## solution-phase reaction Ge(OH)3(OGe(OH)3) + CH3COOH = Ge(OH)3(OC(O)(CH3)) + Ge(OH)4 (as written, in water), 1 mol dm⁻³ in pure water, undissociated forms, no explicit solvent
PBE0-D3(BJ)/SMD//B3LYP-D4 results
remark: checked against only a few measurements
G(products) − G(reactants) at 25 °C: 6.3 kJ mol⁻¹

## dissociative electron capture by gaseous PH2Cl to give PHCl⁻ and atomic hydrogen
PBE0-D3(BJ)//ωB97X-D3(BJ) results
remark: not checked against measurements
thermochemical threshold at 0 K: 1.78 eV

## pristine tungsten (110) substrate, C atom (bonded to 2 O, and to 2 W of the surface) of intact adsorbed CO2, 0.88 nm⁻² coverage
PBEsol ΔSCF on r2SCAN+rVV10 geometries results
remark: its lab check passed, but had no case like this; at best metastable, as a reacted form is lower
binding energy Eb of the carbon 1s level with respect to the Fermi energy after calibration to one experimental line: 285.94 eV

## the second transition state in the aqueous cleavage of the Ge-Ge bond of Ge(OH)3-GeH3 (a cluster model of germanium) by OH⁻, 3 further explicit waters, etchant at 1 mol/L, associative path; at this point: Ge-Ge breaks
ωB97M-V/SMD//B3LYP-D4 results
Ge-Ge Wiberg bond order (bond to the leaving group): 0.17
intrinsic atomic orbital (IAO) charge on the Ge center: 1.71 e
IAO-derived partial atomic charge on the Ge being displaced: -0.38 e